amorphous InGaZnO4 (cooled at 270 K/ps), O atom (bonded to 2 In and 1 Ga; 3.17 Å from the defect) at an O vacancy holding one H (charge +1; as H on metal; the missing O was bonded to 2 In and 2 Zn; nearest metals In at 1.9 Å, In at 2.4 Å, Zn at 2.8 Å, Zn at 2.8 Å and Zn at 3.0 Å) by HSE06 on r2SCAN geometries (remark: such values missed their lab check; a learned potential made the glass) -> oxygen-17 quadrupolar coupling C_Q 6.22 MHz
α-cristobalite SiO2(101) with 4.9 single silanols per nm², reaction O-H* + MoOCl4 → O-MoCl4(OH)* (addition across a double bond), 1.63 nm² cell by r2SCAN+rVV10 -> zero-point energy correction to the activation energy from the adsorbed state -0.02 eV, zero-point vibrational contribution to the energy of the activated complex, relative to the separated reactants 0.01 eV, zero-point energy correction to the adsorption energy before reaction 0.03 eV, ZPE contribution to the overall reaction energy, from the separated reactants to the product 0.01 eV
pristine Ru(0001), reaction Hf(NEtMe)4 → C12H31HfN4* + H* (by C-H scission; Hf(NEtMe)4 = tetrakis(ethylmethylamido)hafnium) at a full inhibitor layer of acetic acid (bound by AcOH → C2H3O2* + ½ H2; 7.6 per nm²), less one molecule per cell,, 1.57 nm² slab cell, gas phase at 10 Pa by transition-state theory on r2SCAN+rVV10 (remark: not checked against measurements; with estimated vibrations) -> kB T² d ln k/dT for the reaction from the adsorbed state at 250 °C 0.84 eV, log10 of the attempt frequency for reaction from the adsorbed state in s⁻¹ at 250 °C 9.7, log10 of the rate constant from the adsorbed state in s⁻¹ at 250 °C 1.6, log10 of the back-reaction rate constant in s⁻¹ at 250 °C 12.0, log10 of the reaction probability at 250 °C -12.8
monoclinic HfO2, interstitial H, charge 0, spin 1/2, about C1 symmetry, nucleus: O with 4 Hf at 2.12 to 2.25 Å and 1 H at 2.20 Å, 2.2 Å from the atom with the most spin by DD-PBE0 on HSE06 geometries (remark: this charge is never the stable one) -> isotropic ¹⁷O hyperfine constant A_iso -31.0 MHz, ¹⁷O axial hyperfine parameter b with A∥ = a + 2b -8.13 MHz, ¹⁷O quadrupole coupling constant -0.71 MHz, Voronoi atomic spin population ρ 0.048 electrons